DFT results

NiCu (P-6m2, no. 187) by rSCAN (remark: doubtful: it includes the strain energy of another functional's geometry) => energy relative to the CuPt-type phase 13.72 meV per atom
CuPt (P4/mmm, no. 123) by PBEsol (remark: doubtful: it includes the strain energy of another functional's geometry) => energy relative to the CuPt-type phase 38.11 meV per atom